Computed values

When Cu3PSe3S (space group #8) is calculated with perturbation theory (r²SCAN), the electronic contribution to the dielectric constant as entered in AMSET is 12.6.
When SrNiC2 (space group #76) (temperature: 600, bands: hse06, carriers: electrons, doping: 19) is calculated with perturbation theory (r²SCAN), the electronic contribution to the dielectric constant as entered in AMSET is 10.6.
We ran perturbation theory (r²SCAN) on Cu3HgZn2GaSiTe8 (space group #3) and found that its electronic contribution to the dielectric constant as entered in AMSET is 11.2.
We ran perturbation theory (r²SCAN) on RbCu2TaTe4 (space group #28) (temperature: 300, bands: hse06, carriers: electrons, doping: 19) and found that its electronic contribution to the dielectric constant as entered in AMSET is 5.6.
We ran perturbation theory (r²SCAN) on CuAuAl2Te4 (space group #121) (temperature: 600, bands: hse06, carriers: electrons, doping: 19) and found that its electronic contribution to the dielectric constant as entered in AMSET is 9.4.
When CaMo2O4 (space group #2) (temperature: 900, bands: hse06, carriers: electrons, doping: 19) is calculated with perturbation theory (r²SCAN), the electronic contribution to the dielectric constant as entered in AMSET is 8.8.
We ran perturbation theory (r²SCAN) on NaMoO2 (space group #2) (temperature: 900, bands: hse06, carriers: electrons, doping: 19) and found that its electronic contribution to the dielectric constant as entered in AMSET is 8.2.
When Na2MgSi (space group P4/nmm) is calculated with perturbation theory (r²SCAN), the electronic contribution to the dielectric constant as entered in AMSET is 13.6.
We ran perturbation theory (r²SCAN) on ordered Cd0.125Zn0.875Se (space group #216) and found that its electronic contribution to the dielectric constant as entered in AMSET is 6.4.
We ran perturbation theory (r²SCAN+U) on RbTlCu2O2 (space group #115) (temperature: 300, bands: hse06, carriers: holes, doping: 19) and found that its electronic contribution to the dielectric constant as entered in AMSET is 4.8.
When lanthanum phosphide (LaP) (space group #194) is calculated with perturbation theory (r²SCAN), the electronic contribution to the dielectric constant as entered in AMSET is 16.0.
We ran perturbation theory (r²SCAN) on Ag2ZnGeTe4 (space group #82) (temperature: 600, bands: hse06, carriers: electrons, doping: 19) and found that its electronic contribution to the dielectric constant as entered in AMSET is 11.8.
We ran perturbation theory (r²SCAN) on perovskite NaSbO3 (space group Pnma) (temperature: 300, bands: hse06, carriers: electrons, doping: 19) and found that its electronic contribution to the dielectric constant as entered in AMSET is 3.9.
We ran perturbation theory (r²SCAN) on Tl2InGaTe4 (space group #132) and found that its electronic contribution to the dielectric constant as entered in AMSET is 11.5.
When platinum pernitride (PtN2) (space group #205) (temperature: 600, bands: hse06, carriers: electrons, doping: 21) is calculated with perturbation theory (r²SCAN), the electronic contribution to the dielectric constant as entered in AMSET is 17.8.
When Zr10Co9CuSn2Bi8 (space group #81) (temperature: 900, bands: hse06, carriers: electrons, doping: 19) is calculated with perturbation theory (r²SCAN), the electronic contribution to the dielectric constant as entered in AMSET is 19.3.
When CsInTe2 (space group I-42d) (temperature: 300, bands: hse06, carriers: electrons, doping: 19) is calculated with perturbation theory (r²SCAN), the electronic contribution to the dielectric constant as entered in AMSET is 5.9.
We ran perturbation theory (r²SCAN) on TiRuTe (space group F-43m) (temperature: 300, bands: hse06, carriers: holes, doping: 19) and found that its electronic contribution to the dielectric constant as entered in AMSET is 17.2.
When Ag2AlBTe4 (space group #82) (temperature: 900, bands: hse06, carriers: electrons, doping: 19) is calculated with perturbation theory (r²SCAN), the electronic contribution to the dielectric constant as entered in AMSET is 8.8.
When SnP2 (space group P-421m) (temperature: 900, bands: hse06, carriers: holes, doping: 19) is calculated with perturbation theory (r²SCAN), the electronic contribution to the dielectric constant as entered in AMSET is 14.4.
When Ag2CdGeTe4 (space group #82) (temperature: 900, bands: hse06, carriers: holes, doping: 19) is calculated with perturbation theory (r²SCAN), the electronic contribution to the dielectric constant as entered in AMSET is 11.8.
We ran perturbation theory (r²SCAN) on LuSbTe3 (space group R-3m) (temperature: 600, bands: hse06, carriers: holes, doping: 19) and found that its electronic contribution to the dielectric constant as entered in AMSET is 17.7.
We ran perturbation theory (r²SCAN) on indium sulphide (In2S3) (space group #70) (temperature: 300, bands: hse06, carriers: electrons, doping: 19) and found that its electronic contribution to the dielectric constant as entered in AMSET is 7.2.
We ran perturbation theory (r²SCAN) on GaGe2SbTe6 (space group P-31c) and found that its electronic contribution to the dielectric constant as entered in AMSET is 17.6.
We ran perturbation theory (r²SCAN) on Mg2Sb2Te5 (space group #164) (temperature: 900, bands: hse06, carriers: holes, doping: 19) and found that its electronic contribution to the dielectric constant as entered in AMSET is 15.7.
When indium monoselenide (InSe) (space group #58) (temperature: 600, bands: hse06, carriers: electrons, doping: 19) is calculated with perturbation theory (r²SCAN), the electronic contribution to the dielectric constant as entered in AMSET is 10.7.
We ran perturbation theory (r²SCAN) on W3Te4Se2 (space group #15) (temperature: 900, bands: hse06, carriers: electrons, doping: 19) and found that its electronic contribution to the dielectric constant as entered in AMSET is 13.4.
We ran perturbation theory (r²SCAN) on YZr2Ni3InBi2 (space group #44) (temperature: 900, bands: hse06, carriers: electrons, doping: 19) and found that its electronic contribution to the dielectric constant as entered in AMSET is 21.0.
When NaPbLaTe3 (space group #44) (temperature: 600, bands: hse06, carriers: holes, doping: 19) is calculated with perturbation theory (r²SCAN), the electronic contribution to the dielectric constant as entered in AMSET is 9.3.
We ran perturbation theory (r²SCAN) on CdTe2 (space group #205) (temperature: 600, bands: hse06, carriers: electrons, doping: 19) and found that its electronic contribution to the dielectric constant as entered in AMSET is 12.6.
We ran perturbation theory (r²SCAN+U) on 3R-CuRhO2 (temperature: 600, bands: hse06, carriers: holes, doping: 19) and found that its electronic contribution to the dielectric constant as entered in AMSET is 8.7.
When Mg2Ni3O8 (space group #12) is calculated with perturbation theory (r²SCAN+U), the electronic contribution to the dielectric constant as entered in AMSET is 7.5.